Calculated properties

Calculations on orthorhombic MgSnO2 (Pmm2) (ordered Pmm2 structure with 75% unlike-atom pairs) with LDA yield a formation energy of -2.0 eV/atom.
With PBEsol, we obtain for Sr2TiSnO6 (C2/m) (remark: doubtful: it includes the strain energy of another functional's geometry) a formation energy of -2.8 eV/atom.
Calculations on Mg2Hg4S5Se (P3m1) with PET-OMat-S (machine-learned potential) yield a formation energy of -0.5 eV/atom.
With PBEsol, we obtain for orthorhombic Bi2FeAlO6 (Amm2) (remark: not the ground state) a formation energy of -1.7 eV/atom.